Simulation summary

A C atom (in C5H7CuO2; bonded to 3 H and C; one of 2 alike) of the adsorbed product of the step Cu(acac)2 → Cu(acac)* + acac* on bare Al(111) (coverage 0.91 per nm²) was studied in r2SCAN on r2SCAN+rVV10 geometries (remark: the product may have lower forms), where its Bader charge of C (ground state) equals -0.01 e, its Bader charge of C (with the core hole, counting its charge) equals -1.15 e and its adsorbate's gain of Bader electrons with the core hole (which overstates the charge transfer) equals 0.69.
Within PBEsol on HSE06 geometries, Ga on Mg's site next to Ti on Mg's site in MgO [Fm-3m] (charge 0, spin 1/2, about C2v symmetry, nucleus: Ti with 6 O at 2.05 to 2.34 Å, part of the defect and with the most spin) (remark: transition-metal guests' couplings missed their lab check; this charge is never the stable one; much of the isotropic part may be the PAW potential's error; the orbital term is left out, and may be large) is found to have an isotropic ⁴⁷Ti hyperfine coupling a of 27.8 MHz.
Within HSE06 hybrid DFT, an O vacancy near the interface of orthorhombic HfO2(100) on amorphous SiO2 (3.0 Å into the orthorhombic HfO2 from interface 2, at a site bonded to 4 Hf, Fermi level at the VBM of orthorhombic HfO2, against O2 molecules) (remark: one site in one model; not checked against measurements) is found to have a formation energy (charge +1) of 2.22 eV, a formation energy (charge 0) of 6.24 eV, a formation energy (charge -1) of 11.60 eV and a formation energy (charge -2) of 16.69 eV.
Within PBEsol on r2SCAN geometries, Ge on C's site in MoC [P-6m2] (rich limits set by the pure elements or spontaneous vacancies, ignoring other compounds) (remark: not checked against measurements) is found to have a solution energy (Mo-rich, Ge from bulk Ge) of 3.32 eV and a solution energy (C-rich, Ge from bulk Ge) of 3.77 eV.
(Be, Sn) co-doped layered hexagonal AlN with 8.33% Be and 8.33% Sn on the cation sites, layers held flat (stress-free, Al40Be4Sn4N48 SQS supercell, one configuration) was studied in HSE06 on r2SCAN+rVV10 geometries (remark: not checked against measurements), where its energy relative to the wurtzite phase equals 252.1 meV per formula unit.
An I atom occupying a P lattice site in ordered In0.25Al0.75P [P-43m] (ordered alloy) was studied in HSE06 hybrid DFT (remark: a less sure level; may be too deep; a charge may not be stable; the host's gap may be too narrow), where its transition level above valence band (+2/+1) equals 1.95 eV, its transition level below conduction band (+2/+1) equals 0.45 eV, its transition level above valence band (+1/0) equals 1.99 eV and its transition level below conduction band (+1/0) equals 0.41 eV.
A Pt atom occupying a Nb lattice site in B-niobium pentoxide [C2/c] was studied in HSE06 hybrid DFT, where its zero phonon line (electron capture at charge 0) equals 2.59 eV, its relaxation energy (electron capture at charge 0) equals 1.36 eV, its mean phonon energy (electron capture at charge 0) equals 50 meV, its lower bound on the Huang Rhys factor (electron capture at charge 0) equals 27.3, its classical barrier to nonradiative capture (electron capture at charge 0) equals 0.28 eV and its emission peak if radiative (electron capture at charge 0) equals 1.23 eV.
Within r2SCAN on HSE06 geometries, an Al atom occupying a Hf lattice site neighboring an Al atom occupying a Hf lattice site in HfO2 (hafnium oxide) [Pca21] (charge -1, spin 1/2, about C1 symmetry, nucleus: Al with 6 O at 1.86 to 2.03 Å, part of the defect, 1.86 Å from the atom with the most spin) (remark: this charge is never the stable one; the electron may be partly the host's own) is found to have a quadrupole coupling eQVzz/h of ²⁷Al of -6.26 MHz and a net spin on the atom (in its Voronoi cell) of -0.009 electrons.
An O atom (of a hydroxyl; neighbours Zn at 2.20 Å (which has 5 O), In at 2.25 Å (6 O), In at 2.32 Å (5 O), In at 2.46 Å (6 O); H at 0.975 Å; 0.98 Å from the defect) at interstitial H (charge +1; as a hydroxyl; nearest metals Zn at 2.6 Å, In at 2.6 Å, In at 2.7 Å, In at 2.7 Å and In at 2.8 Å) in amorphous oxide with a metal composition of In:Ga:Zn = 5:1:3 was studied in LAK on r2SCAN geometries (remark: such values missed their lab check; a learned potential made the glass), where its quadrupole coupling C_Q of ¹⁷O equals -6.03 MHz and its field-gradient asymmetry η equals 0.23.
Within RPBE on r2SCAN+rVV10 geometries, a metal–ferroelectric–metal stack (P4mm KNbO3 (001) film, RhAl (001) electrodes with Rh termination, short-circuited) (16 cation planes, NbO2/KO terminated (bottom/top), CsCl-type RhAl electrodes strained to the film, abrupt monodomain model, P pointing toward the top interface) (remark: the same calculation in HSE06 missed its lab check; the electrode is strained by up to 5.6%; sensitive to the k-mesh; carriers spilled into the film in r2SCAN+rVV10, so barriers and fields reflect a pinned band edge, not the interface) is found to have an electron barrier (interface that the polarization points away from) of -0.08 eV, an electron barrier (interface that the polarization points toward) of -0.25 eV, a hole barrier (interface that the polarization points away from) of 1.72 eV and a hole barrier (interface that the polarization points toward) of 1.89 eV.
A Ca atom occupying an Al lattice site neighboring a Si atom occupying an Al lattice site in AlN (aluminum nitride) (charge 0, C1 symmetry, atom: the defect's Si, with 4 N as neighbours) was studied in r2SCAN meta-GGA, where its single-atom (Einstein) wavenumber (stiffest axis, with all other atoms held) equals 604 cm-1, its single-atom (Einstein) wavenumber (middle axis, with all other atoms held) equals 546 cm-1 and its single-atom (Einstein) wavenumber (softest axis, with all other atoms held) equals 523 cm-1.
A Si atom occupying a B lattice site neighboring the B vacancy in hexagonal boron nitride (at the measured lattice, charge -3, spin 1/2, about C1 symmetry, nucleus: B with 3 N at 1.42 to 1.47 Å, 3.23 Å from the atom with the most spin) was studied in r2SCAN on HSE06 geometries, where its quadrupole coupling eQVzz/h of ¹¹B equals 3.59 MHz and its net spin on the atom (in its Voronoi cell) equals 0.039 electrons.
Within RPBE ΔSCF on r2SCAN+rVV10 geometries, a Cl atom (bonded to 3 Ta of the surface; one of 5 alike) of reacted Si2Cl6 (split into ClSi (on Ta), 5 × Cl (on Ta) and Si (on Ta)) on bare Ta(110) surface (adsorbate coverage of 0.81 per nm²) (remark: its lab check passed, but had no case like this; other products may be lower) is found to have a core-level Cl 2p3/2 binding energy (from the Fermi level, calibrated to one measured line) of 199.54 eV.
Within rev-vdW-DF2//r2SCAN+rVV10, the reaction PH2C(CH3)3(g) → PH2* + C(CH3)3* (dissociative adsorption; the two halves go to the two atoms of one dimer) at whichever two nearby dimer atoms give the lowest path (bare Ge and bare Ge) on clean Ge(001) 2×1 (2.56 nm² supercell) (remark: not checked against measurements) is found to have an adsorption energy before reaction (negative if bound) of -1.27 eV and a reaction energy (from the separated reactants to the product) of -1.65 eV.
Within RPBE//r2SCAN+rVV10, the reaction O-Fe(iPr-amd)* + H2 → O-FeH* + HiPr-amd (co-reactant's ligand exchange; following O-H* + Fe(iPr-amd)2 → O-Fe(iPr-amd)* + HiPr-amd; the grafted Fe is bonded to one O and one OH of the surface; iPr-amd = N,N'-diisopropylacetamidinato) on silanol-terminated SiO2(101) in the α-cristobalite structure, αOH = 4.9 OH/nm² (single silanols only) (1.63 nm² supercell) (remark: r2SCAN+rVV10 missed its lab check on barriers; a lower path may exist) is found to have an activation barrier (from the adsorbed state) of 0.44 eV, a transition-state energy (relative to the separated reactants) of 0.48 eV, a reverse barrier (from the adsorbed products) of 0.63 eV and an overall barrier (largest rise from any state to a later one, desorption included) of 0.57 eV.
Within DFT (PBEsol), diffusion of the In_Au-V_Au complex in Au (gold) (path: the lowest for long-range travel) (remark: a rival form or path lies close; this method missed its lab check) is found to have a migration barrier at a hydrostatic volume change of -1.5% of 0.687 eV, a migration barrier at a hydrostatic volume change of +1.5% of 0.594 eV, a migration barrier at -2% biaxial strain in the (111) plane in the most favourable orientation of 0.692 eV, a migration barrier at +2% biaxial strain in the (111) plane in the most favourable orientation of 0.600 eV, a migration barrier at -1% strain under uniaxial stress along [100] in the most favourable orientation of 0.617 eV and a migration barrier at +1% strain under uniaxial stress along [100] in the most favourable orientation of 0.590 eV.
Within r2SCAN meta-GGA, the Mg–vacancy pair in cubic diamond (carbon) (energetically preferred configuration in each charge state) (remark: the spin is unsure) is found to have a transition level above valence band (0/-1) of 1.85 eV, a pressure coefficient of the transition level's height above the valence band (0/-1) of 0 meV/GPa and a pressure coefficient of the transition level's depth below the conduction band (0/-1) of 5 meV/GPa.
a free-standing (110) film of 6 cation layers cut from rutile (P42/mnm) TiO2 (2×1 cell, bare, doped with 2 Y for Ti and 1 O vacancy per 38 Å² cell, dopants in the second cation layer) was studied in one-shot HSE06 on r2SCAN+rVV10 orbitals and geometries (remark: not checked against measurements; one-shot gaps come out too wide in this compound; the k-mesh can miss a band edge), where its electron affinity (face near the dopants) equals 4.60 eV, its electron affinity (far face) equals 4.36 eV and its calculated band gap (counting any surface states) equals 4.02 eV.
Within optB88-vdW on rev-vdW-DF2 geometries, an ordered monolayer of the phosphonic acid C12H27O3P (R-PO(OH)2 → RPO3H* + H*, R = dodecyl, H* on a surface anion) on bare GeO2(110) in the rutile structure (packing density 3.74 molecules/nm², 2 per supercell) (remark: this kind of calculation missed its lab check; sensitive to the slab's thickness; such changes were mostly too negative) is found to have a change in work function on coating (the step in the vacuum level, with no band bending) of -2.05 eV.
Within r2SCAN meta-GGA, a Ga atom (bonded to 5 O; 3.63 Å from the defect) at an O vacancy holding two H (charge 0; as two H on metals; the missing O was bonded to 3 Ga; nearest metals Ga at 1.9 Å, Ga at 2.0 Å, Ga at 2.1 Å, Ga at 3.7 Å and Ga at 3.9 Å) in amorphous indium gallium oxide with an atomic In:Ga ratio of 1:5 (remark: not checked against measurements; a learned potential made the glass; with the core hole its sign may differ) is found to have an initial-state Ga 1s binding-energy shift (relative to its element's mean in the defect-free film) of 0.25 eV and an initial-state Ga 1s binding-energy shift (relative to the same atom without the defect) of -0.03 eV.
Pca2_1 HfO2:(La,Y) with 3.12% La and 3.12% Y on the cation sublattice and 1.56% charge-compensating V_O on the O sublattice (stress-free, Hf30LaYO63 SQS supercell, one configuration) was studied in DFT (PBEsol), where its mean static permittivity (at fixed strain) equals 22.7, its static permittivity along the long axis a (at fixed strain) equals 20.5, its static permittivity along b (at fixed strain) equals 24.2 and its static permittivity along the polar axis c (at fixed strain) equals 23.4.
Within HSE06 on r2SCAN+rVV10 geometries, antipolar orthorhombic (Pbca) Hf0.5Zr0.5O2 doped with 18.8 cat.% Eu, charge-compensated by oxygen vacancies on 4.69% of the O sites (stress-free, Hf13Zr13Eu6O61 SQS supercell, one configuration) (remark: not checked against measurements; the antipolar phase is strongly distorted; a more distorted form of the stress-free antipolar phase is lower; 4f levels left out) is found to have a calculated band gap (counting any defect levels) of 5.32 eV.
The etch step *In + *OH + HF(g) + HF(g) → *In-F + HF(g) + H2O(g) (HF turning OH into H2O, with a second HF as the proton's relay) on hydroxylated bixbyite In2O3(111) with 3.4 bridging OH per nm² (cell area 1.78 nm²) was studied in rev-vdW-DF2//r2SCAN+rVV10 (remark: not checked against measurements), where its co-adsorption energy of both molecules before reaction (negative if bound) equals -1.09 eV, its reaction energy (from the separated reactants to the separated products) equals -0.38 eV and its reaction energy (from the separated reactants to the adsorbed products, before desorption) equals -2.04 eV.
An Al atom occupying an Y lattice site neighboring a Zr atom occupying an Y lattice site in C-type yttrium oxide (charge -1, on the Y site with 6 O at 2.25 to 2.33 Å, atom: Zr with 6 O at 2.01 to 2.23 Å, part of the defect) was studied in PBEsol ΔSCF on r2SCAN geometries (remark: such values missed their lab check, which had only other elements; less sure, as charge may have moved towards the hole), where its core-level Zr 3d binding-energy shift (relative to Zr on Y's site at charge +1) equals -0.89 eV.
Within binary-encounter-Bethe (BEB) theory on G0W0 levels//ωB97X-D3(BJ), gaseous GaCl2(OPh) (name: dichloro(phenoxo)gallium) (remark: not checked against measurements) is found to have an electron energy at the peak of the ionization cross section of 75 eV.
Within RPBE//rev-vdW-DF2, WO2Cl2* → WOCl2* + O* on W-precovered, Si-terminated tetragonal WSi2(112) (18.5 W/nm²) (supercell area of 1.24 nm²) (remark: the barrier may be too high, as the path starts above the reactants' lowest state; the surface itself rearranges; the layer is metastable; only an estimate, as no saddle converged; further bonds break past the saddle) is found to have an energy of the transition state relative to the gas-phase reactant of -5.00 eV.
Within r2SCAN on r2SCAN+rVV10 geometries, a C atom (in C3H9Si; bonded to 3 H and Si; one of 3 alike) of reacted SiMe3Cl (split into C3H9FSi (with F from the slab, with no bond to the surface) and Cl (on Zn)) on fluorinated wurtzite ZnO(0001), with 5.6 bridging F per nm² (adsorbate coverage of 0.92 per nm²) (remark: the slab has an unscreened polarization field; other products may be lower) is found to have a Bader charge of C (ground state) of -0.78 e, a Bader charge of C (with the core hole, counting its charge) of -1.42 e, an adsorbate's gain of Bader electrons with the core hole (which overstates the charge transfer) of 0.12 and a range of the initial-state C 1s shifts over the like atoms (highest less lowest) of 0.25 eV.
the Pt(111)/wz-Al0.67Sc0.33N(0001)/Pt(111) heterostructure under short-circuit conditions (8 cation monolayers, zigzag cation ordering, fcc Pt electrodes strained to the film's in-plane lattice, abrupt single-domain, electrode metal of the first plane at the top interface swapped for Mo, P pointing from the top interface toward the bottom one) was studied in TASK on r2SCAN+rVV10 geometries (remark: not checked against measurements; an electrode reconstructed), where its out-of-plane electric field in the film (negative if it opposes the polarization) equals 9.5 MV/cm.
Within DD-r2SCAN, a Ti atom occupying a Zr lattice site in monoclinic zirconia (M_tot = 1 μ_B at q = +1, M_tot = 0 μ_B at q = 0) (remark: the same atoms are lower as another defect; such values missed their lab check) is found to have a vertical emission energy if radiative (electron capture at charge +1) of 3.76 eV.
An O atom (bonded to 2 Ga and 2 Zn at 1.87 to 2.29 Å) in amorphous oxide with a metal composition of In:Ga:Zn = 1:1:2 (non-defective cell, melt-quench realization 8) was studied in LAK on r2SCAN geometries (remark: such values missed their lab check; a learned potential made the glass), where its quadrupole coupling C_Q of ¹⁷O equals 3.66 MHz.
Within rev-vdW-DF2, an ordered monolayer of the phosphonic acid C12H11O3P (R-PO(OH)2 → RPO3H* + ½ H2, R = biphenyl-4-yl) on clean nickel (111) surface (packing density 4.81 molecules/nm², 2 per supercell) (remark: this kind of calculation missed its lab check; such changes were mostly too negative) is found to have a change in work function on coating of -1.62 eV.
An In atom (bonded to 5 O at 2.06 to 2.22 Å) in amorphous indium gallium oxide with an atomic In:Ga ratio of 2:1 (non-defective cell, melt-quench realization 6) was studied in LAK on r2SCAN geometries (remark: such values missed their lab check, which had only other elements; a learned potential made the glass; the sign means little, as η is near 1), where its quadrupole coupling C_Q of ¹¹⁵In equals -175 MHz.